Simulation summary

formula & case & method & remark & isotropic hyperfine interaction with the indium-115 nucleus [MHz] & smallest-magnitude eigenvalue of the In-115 hyperfine matrix [MHz] & ¹¹⁵In HFCC (intermediate-magnitude principal component) [MHz] & ¹¹⁵In A-tensor principal value (largest by absolute value) [MHz] \\
\hline
am-InGaZnO$_4$ & In atom (neighbours O at 2.10, 2.13, 2.15, 2.18, 2.29 and 2.31 Å; nearest metal Zn at 3.10 Å; 4.4 Å from the defect) at an O vacancy holding one H (charge 0; as H on metal; the missing O was bonded to 1 In, 1 Ga and 1 Zn; nearest metals Ga at 1.6 Å, In at 1.8 Å, Ga at 2.6 Å, Ga at 3.5 Å and Ga at 3.6 Å) & LAK on r2SCAN geometries & not checked against measurements; a learned potential made the glass; the structure isn't a minimum in HSE06; the isotropic part lacks core polarization; this form is never the stable one in HSE06 & 60.0 & 58.2 & 58.4 & 63.3 \\